First-principles data

crystal & space group & system & functional & remark & result \\
\hline
ordered Cd$_{0.5}$Zn$_{0.5}$Te & R3m & - & DFT (PBEsol) & - & mean electron mass 0.05 m_e \\
Al$_3$PAs$_2$ & P3m1 & biaxially strained by +2.4% in the (0001) plane & hybrid DFT (HSE06) & - & calculated smallest direct gap 2.504 eV \\
ordered In$_{0.5}$Ga$_{0.5}$Se & I4/mcm & - & TASK & - & calculated smallest direct gap 0.525 eV \\
Si$_3$CGe$_2$ & I$\bar{4}$m2 & - & PBE+D3(BJ)+SOC & - & density of states within about 0.2 eV of the Fermi level 0.079 states/eV per atom \\
WMo6CrN8 & Pm & +2% biaxial strain in the (001) plane & DFT (PBE) & - & density of states within about 0.4 eV of the Fermi level 0.480 states/eV per atom \\
h-BN & P63/mmc & +1.5% biaxial strain in the (0001) plane & r2SCAN+rVV10 & - & strain normal to the (0001) plane 0.362 % \\
ZrMo$_3$N$_4$ & P$\bar{3}$m1 & applied [1$\bar{1}$00]–[0001] shear of +3.38% & DFT (PBEsol) & - & calculated band gap 0.0 eV \\
ordered In$_{0.5}$GaAl$_{0.5}$O$_3$ & Cm & - & MACE-MPA-0 (machine-learned potential) & without LO-TO splitting & top optical phonon 740 cm-1 \\